Simulation summary

CuNiSe$_{2}$S$_{2}$ [No. 10] by PBEsol → shortest center-to-vertex distance in the Se coordination polyhedron 2.369 angstrom, longest Se bond length in the first coordination shell 2.424 angstrom
GaAsP$_{2}$Se$_{6}$ [No. 4] by PBEsol → shortest center-to-vertex distance in the Se coordination polyhedron 2.151 angstrom, longest Se bond length in the first coordination shell 2.540 angstrom
PtSn$_{2}$S$_{3}$Se$_{3}$ [No. 8] by r2SCAN+rVV10 → shortest center-to-vertex distance in the Se coordination polyhedron 2.515 angstrom, longest Se bond length in the first coordination shell 2.693 angstrom
ordered SnS$_{1.5}$Se$_{0.5}$ [No. 11] by PBE+D3(BJ) → shortest center-to-vertex distance in the Se coordination polyhedron 2.702 angstrom, longest Se bond length in the first coordination shell 2.704 angstrom
ordered GeS$_{0.25}$Se$_{0.75}$ [No. 6] by rVV10 → shortest center-to-vertex distance in the Se coordination polyhedron 2.618 angstrom, longest Se bond length in the first coordination shell 2.631 angstrom
Sn$_{4}$S$_{5}$SeTe$_{2}$ [No. 8] by PBEsol → shortest center-to-vertex distance in the Se coordination polyhedron 2.687 angstrom, longest Se bond length in the first coordination shell 2.721 angstrom
Mo2S3Se [P21/m] by PBE+D3(BJ) → shortest center-to-vertex distance in the Se coordination polyhedron 2.520 angstrom, longest Se bond length in the first coordination shell 2.521 angstrom
Pb$_{7}$SSe$_{3}$Te$_{3}$ [No. 8] by r2SCAN → shortest center-to-vertex distance in the Se coordination polyhedron 3.004 angstrom, longest Se bond length in the first coordination shell 3.418 angstrom
Cd$_{2}$MgSeTe$_{2}$ [No. 156], uniaxial [1$\bar{1}$00] strain of -2.4% by PBEsol (remark: doubtful) → shortest center-to-vertex distance in the Se coordination polyhedron 2.633 angstrom
Cd3Zn2S3Se2 [Cm] by r2SCAN → shortest center-to-vertex distance in the Se coordination polyhedron 2.463 angstrom, longest Se bond length in the first coordination shell 2.652 angstrom
In$_{8}$Te$_{3}$Se$_{3}$S$_{2}$ [No. 6] by r2SCAN+D3(BJ) → shortest center-to-vertex distance in the Se coordination polyhedron 2.663 angstrom, longest Se bond length in the first coordination shell 2.686 angstrom
ordered SnS$_{0.5}$Se$_{1.5}$ [No. 12] by PBE+D3(BJ) → shortest center-to-vertex distance in the Se coordination polyhedron 2.714 angstrom, longest Se bond length in the first coordination shell 2.731 angstrom
ordered In$_{2}$S$_{2.5}$Se$_{0.5}$ [No. 5] by PBE → shortest center-to-vertex distance in the Se coordination polyhedron 2.708 angstrom, longest Se bond length in the first coordination shell 2.797 angstrom
Zn$_{2}$Mg$_{2}$SeTe$_{3}$ [No. 6] by PBEsol → shortest center-to-vertex distance in the Se coordination polyhedron 2.517 angstrom, longest Se bond length in the first coordination shell 2.606 angstrom
Mo4S6SeTe [Pm] by PBE+D3(BJ) → shortest center-to-vertex distance in the Se coordination polyhedron 2.521 angstrom, longest Se bond length in the first coordination shell 2.523 angstrom
Mo$_{2}$W$_{2}$Se$_{7}$Te [No. 8] by r2SCAN+rVV10 → shortest center-to-vertex distance in the Se coordination polyhedron 2.519 angstrom, longest Se bond length in the first coordination shell 2.541 angstrom
MoWSe$_{2}$Te$_{2}$ [No. 11] by PBE+D3(BJ) → shortest center-to-vertex distance in the Se coordination polyhedron 2.516 angstrom, longest Se bond length in the first coordination shell 2.669 angstrom
MoReS2Se2 [Cm] by PBE+D3(BJ) → shortest center-to-vertex distance in the Se coordination polyhedron 2.524 angstrom, longest Se bond length in the first coordination shell 2.579 angstrom
Hg$_{6}$S$_{2}$SeTe$_{3}$ [No. 8] by LDA → shortest center-to-vertex distance in the Se coordination polyhedron 2.631 angstrom, longest Se bond length in the first coordination shell 2.699 angstrom